{"compound": "RuCl2(CO)3* → RuCl(CO)3* + Cl* on Ru(0001) already carrying 15.7 × 10¹⁴ Zn adatoms/cm²", "system": "1.02 nm² surface supercell", "method": "rev-vdW-DF2", "Ru-Cl bond length in the transition state (breaking bond) [Å]": 3.09, "ν_imag of the transition state (magnitude, slab frozen) [cm-1]": 52, "net adsorbate charge at the transition state from Bader analysis [e]": -1.15, "ZPE difference between transition state and initial state [eV]": -0.04}